the reaction NbBr5* + SiI3* → NbBr4* + SiBrI3* on Si-terminated NbSi2(10-12) | rev-vdW-DF2 (remark: further bonds break past the saddle) | Nb–Br distance in the transition state, breaking bond: 2.94 angstrom | transition-state Br–Si distance for the bond being formed: 2.86 angstrom | abs(ν<sub>imag</sub>) at the TS, rigid slab: 114 cm⁻¹ | net QTAIM charge on the adsorbate in the transition state: -1.24 e | zero-point energy correction to the forward activation energy: -0.01 eV